formula; case; functional; remark; activation barrier from the separately adsorbed reactants [eV]
the reaction CCHCHCHCCHO* + O* → CCCHCHCCHO* + OH* on Mo(111); -; r²SCAN+rVV10//rev-vdW-DF2; the same calculation in rev-vdW-DF2 missed its lab check; 1.12
reaction Ru(EtCp)(dmpd)* + O* → Ru(cyclo[C(CH2CH3)CCHCHCH])(dmpd)* + OH* on Ru(10-15); dmpd: 2,4-dimethylpentadienyl; rev-vdW-DF2; "this method missed its lab check; the barrier may be far too high, as the path may not begin at the reactant's lowest pose"; 1.52
CH2CHCH + O → CHCHCH + OH reaction with all species adsorbed on Rh(211); -; r²SCAN+rVV10//rev-vdW-DF2; "the same calculation in rev-vdW-DF2 missed its lab check; the slab's lower magnetic state isn't used"; 1.14
the reaction hfac* + O* → CF3C(O)CC(CF3)O* + OH* on Ir(211); hfac: hexafluoroacetylacetonate; RPBE//rev-vdW-DF2; a much lower path may exist; 1.77